According to the bands' velocities (r2SCAN, with PBEsol's spin-orbit correction), RbAu3Sn4 (P4/mmm) has a bare plasma frequency from the r2SCAN functional, after any correction for spin-orbit effects of 4.84 eV.
At the the bands' velocities (r2SCAN, with PBEsol's spin-orbit correction) level, Sn3Te4 (R-3m) (spin-orbit: if heavy) shows a bare plasma frequency from the r2SCAN functional, after any correction for spin-orbit effects of 2.82 eV.